Calculations on TiO₂ (rutile, 12 f.u.) with B-for-Ti substitution (×3) and interstitial B (×1) (lowest arrangement found, stress-free, space group P1) with r2SCAN+rVV10 (remark: not checked against measurements; the rutile cell is partly reconstructed; the rutile cell can't hold a distortion that may lower it) yield an average Ti bond length of 1.929 angstrom, a min. Ti bond length of 1.767 angstrom, an effective coordination number of Ti of 5.3, a maximum deviation of titanium from its ideal crystallographic position of 0.23 angstrom, an average B bond length of 1.405 angstrom and a min. B bond length of 1.347 angstrom.